{"formula": "reaction Ru(Me-amd)2(CO)2* → Ru(Me-amd)(CO)2* + Me-amd* on Ru(0001) precovered with 13.2 Al per nm²", "case": "1.59 nm² cell, Me-amd: N,N'-dimethylacetamidinate", "xc": "rev-vdW-DF2", "remark": "this method missed its lab check on clean surfaces' barriers; the surface itself rearranges; the search may have missed a lower arrangement of the layer; DFT didn't follow the whole path", "transition-state energy referenced to the vapor-phase reactant [eV]": -1.53}